Computed values

Formula; System; Method; Remark; Cl-Al ICOHP (avg.), added Cl attached to 1 Al [eV]; Average Cl–Al ICOBI of added Cl atoms coordinated to 1 Al
initially bare a-Al2O3 with 5.4 HCl adsorbed per nm²; A = 1.11 nm² per surface cell; r²SCAN+rVV10; "a rebuilt layer, which a real surface needn't reach; from a provisional projection; one patch of a glass that a learned potential made"; -6.84; 0.79